Simulation summary

formula, space group, theory, result
CuIrSr₆, C2/m, r2SCAN+rVV10, "electrons per atom (filled shells, Ir 5d) 9.0; band centre from the Fermi level (filled shells, Ir 5d) -1.86 eV; electrons per atom (filled shells, Cu 3d) 9.9; band centre from the Fermi level (filled shells, Cu 3d) -2.97 eV"
IrP3O9, P-1, r2SCAN shifted to the HSE06 gap, refractive index at 589 nm (along b) 1.63; refractive index at 589 nm (at 19° from c) 1.68; refractive index at 589 nm (at 15° from a) 1.70